Computed values

* TeSe3 (space group P4/mmm), -0.8% uniaxial strain along [001]: DFT (PBEsol) lowest zone-center optical phonon frequency (negative if imaginary) 59.86 cm⁻¹
* RuWO5 (space group I4mm), at 3 GPa: DFT (PBE) cell volume per atom 17 Å³/atom
* Bi7Sb (space group R3m, rhombohedral), uniaxially strained by -2% along [0001]: BLYP (remark: doubtful: it relaxed to a cell whose proportions differ from the given one's by over 8%) cell volume per atom 42 Å³/atom
* ordered GeS0.5Se0.5, nanosheet, +0.5% in-plane uniaxial strain perpendicular to the shortest lattice vector: CHGNet 0.3.0 (machine-learned potential) (remark: doubtful: it relaxed to a cell whose proportions differ from the given one's by over 8%; without LO-TO splitting) ω_max(Γ) 231 cm⁻¹